When rhombohedral Sc₄Ru₂CuIn (No. 166) is calculated with DFT (r2SCAN), the CIE L* is 73, the redness (a*) is -5, the b* value is 1 and the C*_ab is 5.
We ran DFT (r2SCAN) on cubic Mn₂FeRu (No. 216) and found that its CIE L* is 81, its redness (a*) is -1, its b* value is 1 and its C*_ab is 2.